Calculated properties

At the hybrid DFT (HSE06) level, phosphorus substituting for silicon (P_{Si}) in beta-Si3N4 (remark: a charge may not be stable; an unsure finite-size correction; the carriers may be the host's own; the host's gap may be too narrow; this method missed its lab check) shows an ε(-3/-5) − Ev of 5.75 eV and an Ec − ε(-3/-5) of 0.01 eV. According to hybrid DFT (HSE06), the silicon–vacancy complex (Si_{Ga}–Vac_{Ga}) in zinc-blende GaAs (space group F-43m) (minimum-energy configuration at every charge state) (remark: the spin is unsure) has an ε(0/-1) − Ev of 0.30 eV, a pressure coefficient of the (0/-1) transition level relative to the valence band maximum of -12 meV/GPa and a pressure dependence of the (0/-1) level depth below EC, d(EC − ET)/dP of 129 meV/GPa.